{"formula": "anti-Th3P4-type La4Bi3", "xc": "r²SCAN", "formation energy [eV/atom]": -1.1}
{"formula": "Nb2Si", "sg": "I4/mcm", "xc": "r²SCAN+rVV10", "formation energy [eV/atom]": -0.6}
{"formula": "Zr3TiMn8", "sg": "P3m1", "xc": "r²SCAN", "formation energy [eV/atom]": -0.2}
{"formula": "CuTa2S4", "sg": "Pnma", "xc": "r²SCAN+D4", "formation energy [eV/atom]": -1.1}
{"formula": "Y5CuS4", "sg": "C2/m", "xc": "r²SCAN", "formation energy [eV/atom]": -1.9}
{"formula": "YZr4N4", "sg": "C2/m", "xc": "r²SCAN+rVV10", "formation energy [eV/atom]": -1.8}
{"formula": "Hf3Ta2Ge3", "sg": "P63/mcm", "xc": "PBEsol", "formation energy [eV/atom]": -0.7}
{"formula": "Ag2HgGeTe2S2", "sg": "C2", "xc": "r²SCAN+rVV10", "formation energy [eV/atom]": -0.2}